Calculated properties

Task: estimate the GGA-PBEsol result for the hafnium tungsten cobalt silicide HfWCoSi2 in I-4m2 ((001) plane strained biaxially by -1.5%).
Answer: εzz (z normal to the (001) plane) 1.623 %